Simulation summary

| crystal | symmetry | system | method | remark | energy of substitution [eV] |
|---|---|---|---|---|---|
| SrCaBi6 | P4/mmm, #123 | Ba replacing Sr (BaSr), 1 in every 4 substituted | r2SCAN+rVV10 | - | -0.25 |
| LaCu7O12 | Im-3, #204 | Zn replacing Cu (ZnCu) (6-fold site), 1 in every 14 substituted | PBEsol | - | -1.16 |
| calcium orthostannate (Ca2SnO4) | Pbam, #55 | Nb replacing Sn (NbSn), 1 in every 4 substituted | LAK | doubtful: it includes the strain energy of another functional's geometry | -2.12 |
| CdSnPSb | I2_12_12_1, #24 | Fe replacing Sn (FeSn), 1 in every 8 substituted | r2SCAN | - | 1.11 |
| Rb2MnBr4 | I4/mmm, #139 | Cs replacing Rb (CsRb), 1 in every 8 substituted | PBEsol | - | -0.16 |
| In3Ga3Se8 | R-3m | Cl substituting for Se (next to 2 Ga and 2 In), 1 in 16 | PBEsol | - | -0.22 |
| Y2Pt3CuGa4 | C222 | Hf substituting for Y, 1 in 6 | r2SCAN | - | 1.67 |
| Hg4S2SeTe | I-42m, #121 | Bi replacing Te (BiTe), 1 in every 4 substituted | PBEsol | - | 1.14 |
| Li4TeO5 | P-1, #2 | F replacing O (FO) (site 5 of 5), 1 in every 20 substituted | SevenNet-l3i5+D3(BJ) (machine-learned potential) | - | -0.77 |
| MnHfF6 | Fm-3m, #225 | Y replacing Hf (YHf), 1 in every 4 substituted | r2SCAN-L | doubtful: it includes the strain energy of another functional's geometry | 0.43 |
| LaRh4Sn6 | I-42m, #121 | Pb replacing Sn (PbSn) (site 1 of 2), 1 in every 18 substituted | rev-vdW-DF2 | doubtful: it includes the strain energy of another functional's geometry | 0.66 |
| kyanite (Al2SiO5) | - | Be replacing Si (BeSi) (site 1 of 2), 1 in every 4 substituted | SevenNet-0 (machine-learned potential) | - | 5.25 |
| YAlN2 | P-4m2 | Cd substituting for Al, 1 in 8 | HSE06 | doubtful: it includes the strain energy of another functional's geometry | 4.05 |
| La2PdCu3Al4 | P-4m2, #115 | Sn replacing Al (SnAl) (site 1 of 3), 1 in every 16 substituted | AM05 | doubtful: it includes the strain energy of another functional's geometry | -0.32 |
| Ba2ZrSnO6 | Fm-3m, #225 | Pb replacing Sn (PbSn), 1 in every 4 substituted | r2SCAN | - | 3.02 |
| chalcopyrite magnesium silicon arsenide | I-42d, #122 | In replacing Si (InSi), 1 in every 16 substituted | HSE06 | doubtful: it includes the strain energy of another functional's geometry | 1.04 |
| Hf7ZrN8 | P-1, #2 | O replacing N (ON) (site 3 of 4), 1 in every 16 substituted | PBEsol | - | -0.99 |
| monoclinic gallium sesquisulfide | Cc, #9 | As replacing S (AsS) (site 1 of 3), 1 in every 24 substituted | r2SCAN | - | 2.00 |
| Pb7S3Se3Te | P1, #1 | Bi replacing Pb (BiPb) (site 2 of 7), 1 in every 14 substituted | MACE-MPA-0 (machine-learned potential) | - | 0.59 |
| Y5Rh2Ag | Fmmm, #69 | Mg replacing Ag (MgAg), 1 in every 4 substituted | LDA | doubtful: it includes the strain energy of another functional's geometry | 0.85 |
| Hf5S4Se4Te2 | Cm, #8 | Bi replacing Se (BiSe) (site 3 of 4), 1 in every 8 substituted | rVV10 | - | 2.66 |
| germanium diselenide (GeSe2) | I-42d, #122 | Co replacing Ge (CoGe), 1 in every 10 substituted | HSE06 | doubtful: it includes the strain energy of another functional's geometry | 1.48 |
| Ca3Ga5 | P2_1/m, #11 | Zn replacing Ga (ZnGa) (site 1 of 3), 1 in every 20 substituted | PBEsol | - | 0.53 |
| MnNi6Sb | P-6m2, #187 | Pd replacing Ni (PdNi) (site 2 of 2), 1 in every 18 substituted | PET-OMat-S (machine-learned potential) | not the ground state | 0.00 |
| MgHg2STe2 | Cm, #8 | Cl replacing Te (ClTe) (next to 3 Hg and 1 Mg), 1 in every 12 substituted | r2SCAN | - | -0.55 |
| BeHgS2 | P-4m2 | Al substituting for Hg, 1 in 8 | SOGGA | - | -0.59 |
| Sr2IrPt3Ge4 | C222, #21 | La replacing Sr (LaSr), 1 in every 6 substituted | rMS-RPBEl | doubtful: it includes the strain energy of another functional's geometry | -1.14 |
| Ti4InGeN2 | P-6m2, #187 | O replacing N (ON), 1 in every 8 substituted | HSE06 | doubtful: it includes the strain energy of another functional's geometry | -0.66 |
| ScAgZrSe4 | Imma, #74 | Al replacing Sc (AlSc), 1 in every 4 substituted | r2SCAN+SOC | doubtful: it includes the strain energy of another functional's geometry | 2.86 |
| Sr3Ti2RuO9 | P-3m1 | Rb substituting for Sr (site 2 of 2), 1 in 6 | r2SCAN | - | 3.77 |
| MgLa2GeO6 | R-3, #148 | Al replacing Ge (AlGe), 1 in every 4 substituted | r2SCAN | - | -1.32 |
| Co2AlSi2 | P-3m1 | As substituting for Si, 1 in 18 | LDA | doubtful: it includes the strain energy of another functional's geometry | 1.02 |